Computed values

RPBE//rev-vdW-DF2 gives the Ir(C2H5)(CO)3 + H → Ir(CO)3 + C2H6 reaction with all species adsorbed on Al/Ir-terminated IrAl(110) an activation barrier from the separately adsorbed reactants of 1.00 eV.

LAK + Landauer transport gives the (30-32)[1-210] symmetric tilt grain boundary in hcp Ti (remark: the same calculation in r2SCAN missed its lab check; may depend on the cell's size) a specific resistance of 2.33 fΩ m², a mean electron reflection probability of 57.8 % and a Landauer conductance per area of 0.2480 ×10¹⁵ S/m².

rev-vdW-DF2//r2SCAN+rVV10 predicts that the reaction Ni* + Cl* + H2(g) → NiH* + HCl(g) at a top Ni atom (originally bonded to 5 Cl) on NiCl2(10-14) slab (A = 1.44 nm² per surface cell) (remark: not checked against measurements; a state may be metastable) has a reaction energy of the ligand's uptake of 1.47 eV.

DD-r2SCAN gives Li_Ga in gallium(III) nitride (ground-state configuration in each charge state) (remark: not checked against measurements) a lowest principal value of the elastic dipole (positive if it expands the crystal) (charge -2, Fermi level at the valence band top) of 0.8 eV, a middle principal value of the elastic dipole (positive if it expands the crystal) (charge -2, Fermi level at the valence band top) of 0.8 eV and a highest principal value of the elastic dipole (positive if it expands the crystal) (charge -2, Fermi level at the valence band top) of 5.2 eV.

HSE06 on r2SCAN geometries predicts that a Zn atom (bonded to 4 O; to 5 O without the defect; 1.84 Å from the defect) at an O vacancy (charge 0; the missing O was bonded to 2 In and 2 Zn; nearest metals In at 1.4 Å, Zn at 1.8 Å, In at 2.4 Å, Zn at 2.8 Å and In at 3.8 Å) in amorphous InGaZnO4 (remark: such values missed their lab check; a learned potential made the glass) has a quadrupole coupling C_Q of ⁶⁷Zn of 17.0 MHz.

r²SCAN gives an In atom (with a share of the trapped electrons; neighbours O at 2.15, 2.15 and 2.38 Å; nearest metal In at 3.22 Å; 2.46 Å from the defect) at an O vacancy holding one H (charge -1; as H on metal; the missing O was bonded to 2 In and 1 Ga; nearest metals Ga at 1.9 Å, In at 2.2 Å, In at 2.5 Å, In at 3.5 Å and In at 3.7 Å) in amorphous InGaZnO_x (In/Ga/Zn molar ratio 3/1/1) (remark: not checked against measurements; a learned potential made the glass; it may ionize in a larger cell; metals trap two of the electrons, and in HSE06 such forms are almost never as stable as charge +1; without the cell's charged background, about 0.2 eV higher per unit of positive charge; with the core hole its sign may differ) an initial-state In 1s binding-energy shift (relative to its element's mean in the defect-free film) of -0.05 eV and an initial-state In 1s binding-energy shift (relative to the same atom without the defect) of -0.51 eV.

transition-state theory on r2SCAN+rVV10 (no better than guessing on published processes) gives the initial uptake of tetrakis(dimethylamido)hafnium after the inhibitor (dimethylamino)trimethylsilane (100 Pa; a full layer wherever it stays) on bare Ru(0001) versus amorphous HfO2 with 6.7 OH per nm² (precursor at 10 Pa) (remark: this method missed its lab check on sticking probabilities; first steps on ideal surfaces, not a film's selectivity; one patch of a glass that a learned potential made; the limits are for a further step that takes 1 s or no time; this approach missed its lab check on selectivity; uptake on HfO2 is rough; uptake on Ru(0001) may be too high) a lower limit of log10 of the uptake rate on Ru(0001) over that on HfO2 (150 °C) of -7.5, a lower limit of log10 of the uptake rate on Ru(0001) over that on HfO2 (250 °C) of -5.9, a upper limit of log10 of the uptake rate on Ru(0001) over that on HfO2 (150 °C) of 5.4 and a upper limit of log10 of the uptake rate on Ru(0001) over that on HfO2 (250 °C) of 4.7.

DD-PBE0 on HSE06 geometries gives Si on Al's site in wurtzite AlN (P63mc) (charge 0, spin 1/2, about Cs symmetry, nucleus: Al with 4 N at 1.87 to 1.90 Å, 3.13 Å from the atom with the most spin, mean of 2 alike) (remark: this charge is never the stable one; the isotropic part lacks core polarization) an isotropic ²⁷Al hyperfine coupling a of 26.4 MHz and an axial ²⁷Al hyperfine coupling b (A∥ = a + 2b) of 1.54 MHz.

rev-vdW-DF2 gives *NH2 + *O → *NH + *OH on Rh(111) (remark: not checked against measurements) a reaction energy (each species adsorbed separately) of 0.00 eV.

r2SCAN + a Boltzmann size-effect model gives V2B3 (Cmcm) ((101) top surface, current in that plane and perpendicular to [10-1], single crystal with fully diffuse surfaces) (remark: not checked against measurements; its bulk resistivity comes from a calculation that missed its lab check) a thin-film resistivity at 295 K (5 nm thick) of 28.7 μΩ cm, a thin-film resistivity at 295 K (10 nm thick) of 22.9 μΩ cm and a thin-film resistivity at 295 K (20 nm thick) of 19.7 μΩ cm.

r2SCAN + SOC predicts that La2Ir3Ge5 (Ibam, #72) (at the r2SCAN equilibrium geometry, lattice constants ordered c < a < b) has a ballistic conductance per area (across the (111) plane) of 0.185 ×10¹⁵ S/m².

r2SCAN + Landauer transport predicts that H at the asymmetric 52.2° grain boundary (3 -4 0)/(2 -11 10) (Σ75) in fcc Cu (lowest arrangement found, 8.34 solute atoms per nm²) (remark: this method missed its lab check on pure metals' clean boundaries; a lower structure may exist) has a specific resistance added to the clean boundary's of 0.206 fΩ m², a specific resistance of 0.402 fΩ m², a mean electron reflection probability of 31.9 % and a Landauer conductance per area of 0.7949 ×10¹⁵ S/m².

rev-vdW-DF2 predicts that the band of the antisymmetric Mo-O stretch of O bonded to Mo and Si (mixed with the Si-O stretch of OH bonded to Si; one mode per cell) at the reacting site after the step O-H* + O-MoCl4* → (O)2MoCl3* + HCl (earlier: MoCl5 binds at O-H and loses Cl as HCl) on a-SiO2 (4.1 OH/nm²) (A_cell = 1.5 nm²) (remark: one small patch, and a learned potential made the glass; the product may have lower forms) has a mean length of the stretching bonds of 1.815 Å.

B3LYP-D4/C-PCM predicts that TS1 for Si–Ge cleavage by NH3 in the SiGe cluster model Si(GeH3)(OH)2-GeH3 in aqueous solution (3 further explicit waters, etchant at 1 mol/L, associative path; at this point: Si-N forms) has a Si-Ge distance (bond to the leaving group) of 2.397 Å, a magnitude of the imaginary frequency of 65 cm-1, a Si-N distance (forming bond) of 2.413 Å and an angle between the forming bond and the bond to the leaving group of 81 degrees.

RPBE predicts that diffusion of the Ir self-interstitial along the coincidence interface of IrAl(110) with Ta-terminated WC-type TaN(0001) (surface cell ratio 9:16, misorientation 5.9°, ε1 = -0.4% and ε2 = -4.2% in TaN) (remark: the same calculation in r2SCAN missed its lab check; an idealized interface; a path might leave an antisite behind; may depend on the cell's width) has a migration barrier (along [001]) of 1.46 eV, a migration barrier (along [1-10]) of 1.46 eV, a migration barrier in the easiest direction minus the bulk's of 0.89 eV and a migration barrier in the easiest direction minus the bulk's, plus the segregation energy of -2.53 eV.

r2SCAN+rVV10 predicts that atomic N adsorbed on hydroxylated α-Al2O3(0001), with 15.3 bridging OH per nm² (0.73/nm² coverage) (remark: at best metastable, as a reacted form is lower in r2SCAN+rVV10) has a net Bader charge on the adsorbate of -0.02 e, a vacuum level shift on adsorption of 0.07 eV and a magnitude of the adsorbate's Hirshfeld spin moment of 2.90 μB.

ωB97M-V//r2SCAN+rVV10 predicts that the reaction O-H* + Hf(OiPr)4 → O-Hf(OiPr)3* + iPrOH (first ligand exchange) on hydroxylated monoclinic-phase HfO2 (-111), OH site density 2.3 per nm² terminal plus 2.3 per nm² bridging (lateral cell area of 1.31 nm²) (remark: r2SCAN+rVV10 missed its lab check on barriers) has an activation barrier (from the adsorbed state) of 0.74 eV, a transition-state energy (relative to the separated reactants) of -3.64 eV, a reverse barrier (from the adsorbed products) of 0.13 eV and an overall barrier (largest rise from any state to a later one, desorption included) of 0.99 eV.

r2SCAN+rVV10 with HSE06 band edges predicts that P on S's site in 1T-HfS2 (P-3m1) (in the growth that favours it most, with chemical potentials relative to the elements of 0 eV for P and -1.04 eV for S) (remark: not checked against measurements) has a formation energy with Fermi level at valence band top (charge +3) of 0.90 eV, a formation energy with Fermi level at valence band top (charge +2) of 1.31 eV, a formation energy with Fermi level at valence band top (charge 0) of 1.88 eV, a formation energy with Fermi level at valence band top (charge -1) of 2.46 eV and a formation energy with Fermi level in mid gap of 1.53 eV.

GGA-PBEsol gives W segregant at the Ti-terminated Mo(110)/TiN(111) coincidence interface (Γ = 1/0.98 atoms/nm², 14:13 interface supercell, twisted by 0.8°, TiN lattice strained 0.2% and -2.7%) (remark: not checked against measurements; an idealized interface, with no sites tried inside the TiN) a segregation energy from a substitutional site in bulk Mo (negative if bound) (most stable site) of 0.01 eV.

LAK on r2SCAN geometries predicts that an In atom (bonded to 6 O; to 5 O without the defect; 3.52 Å from the defect) at an O vacancy (charge +2; the missing O was bonded to 3 In; nearest metals In at 2.3 Å, In at 2.3 Å, In at 2.5 Å, In at 3.1 Å and In at 3.2 Å) in amorphous InGaZnO_x (In/Ga/Zn molar ratio 10/1/1) (remark: such values missed their lab check, which had only other elements; a learned potential made the glass) has a quadrupole coupling C_Q of ¹¹⁵In of -107 MHz.

rev-vdW-DF2 predicts that the reaction CH3C* → CH3* + C* on Pt(111) (remark: not checked against measurements) has a reaction energy (each species adsorbed separately) of 0.89 eV.

ωB97M-V/SMD//B3LYP-D4 with 12 explicit outer waters gives the aqueous [Zn(CH2N5)2(H2O)4] complex (octahedral, singlet, ligand bound by 2 ring N; ligand, in any protonation state: 5-aminotetrazolate) a total intrinsic atomic orbital charge on the outer waters of -0.13 e.

ωB97M-V//ωB97X-D3(BJ) predicts that the gas-phase ion-pair formation e⁻ + Ru(C2Me2)(CO)4 → Ru(C2Me2)(CO)3⁻ + CO⁺ + e⁻ (C2Me2: 2-butyne) (remark: not checked against measurements; far from the other functionals) has a thermochemical threshold energy at 0 K of 13.94 eV.

r2SCAN-D4//ωB97X-D3(BJ) gives the electron-induced loss of a singly charged hydrogen cation from gas-phase MoH2F3 leaving neutral MoHF3 and 2 free electrons (remark: not checked against measurements) a thermochemical threshold energy at 0 K of 15.40 eV.

rev-vdW-DF2 gives loss of one H atom from adsorbed HCN to the surface, forming CN* and H*, on Si-terminated TiSi2 (C54) (111) (remark: this method missed its lab check) an activation barrier from the adsorbed reactant of 1.38 eV and an energy of the transition state relative to the gas-phase reactant of -0.31 eV.

r2SCAN+rVV10 predicts that the (10-10) 180° domain wall in wurtzite CdS (IDB* zigzag inversion domain boundary, +3% biaxial strain perpendicular to the c axis) (remark: not checked against measurements; small changes of the gap are unreliable) has a calculated band gap (of a single domain, on the supercell's k-mesh) of 1.51 eV, a calculated band gap (with the walls, on the supercell's k-mesh) of 1.51 eV, a valence band edge relative to a single domain's of 0.01 eV and a conduction band edge relative to a single domain's of 0.01 eV.

scalar-relativistic Hartree-Fock gives an isolated neutral P–Ti atom pair (lowest-energy state found, zero impact parameter, as a function of c.m. collision energy) (remark: not checked against measurements) a distance of closest approach (at 3000 eV) of 0.2923 Å.

ωB97M(2) with measured sublimation enthalpies and rev-vdW-DF2's formation energy of the solid predicts that the reaction Ti(N(CH3)2)4(g) + 7 AlH3(N(CH3)3)(g) → Al3Ti(s) + 4 AlH2(N(CH3)2)(g) + 7 N(CH3)3(g) + 13/2 H2(g) (remark: the same calculation in ωB97M-V missed its lab check) has a reaction enthalpy at 298 K of 2.42 eV.

HSE predicts that interstitial H in the SiO2/Si(110) interface region (0.2 Å deep in the Si from interface 1, bonds to 1 Si at charge +1 vs. 1 Si at charge -1) (remark: one site in one model; shallow levels aren't counted; its depth differs with its charge) has a stable charge with the Fermi level at the VBM of Si of 1 e and a stable charge with the Fermi level at the CBM of Si of -1 e.

ωB97M-V//ωB97X-D3(BJ) predicts that the gas-phase dissociation MoCp2H2⁻ → MoCpH2 + Cp⁻ (remark: not checked against measurements; the ion is at best metastable) has a dissociation energy at 0 K of 2.59 eV.

GGA-PBEsol predicts that pseudomorphic Au on Ru(0001) (remark: the same calculation in r2SCAN+rVV10 missed its lab check on wetting) has an energy per atom to add monolayer 1 from the unstrained bulk metal (negative if it wets) of -0.45 eV, an energy per atom to add monolayer 2 from the unstrained bulk metal of 0.04 eV, an energy per atom to add monolayer 3 from the unstrained bulk metal of 0.14 eV, a change in surface energy from the first monolayer, against the bulk metal of -1.16 J/m², a binding energy per atom of the first monolayer against free atoms (positive if bound) of 4.19 eV and an energy per atom to bury the first monolayer under the substrate's top layer of 1.52 eV.

r2SCAN+rVV10 gives the reaction B-O + H2O → B-OH + H-O of one molecule with one B-O bond in borosilicate glass (Si30B8O72 model, Si:B = 15:4) (at one 1.37 Å bond picked for a low product, with the attacked B bonded to 3 O, and the leaving O to 2 B at an angle of 130° to the bond, at the transition state) (remark: the glass is a bond-switching model) a Bader charge of the attacked B of 2.44 e, a Bader charge of the leaving O of -1.54 e, a Bader charge of the molecule's O of -1.34 e and a Bader charge of the transferred H of 0.65 e.